First-principles data

When Cs3KAu4 (Pm-3m) is calculated with B3PW91, the calculated energy band gap is 2.69 eV.
When SnSi3 (P-6m2) (+1% uniaxial strain along [0001]) is calculated with M06-SX, the calculated energy band gap is 0.00 eV.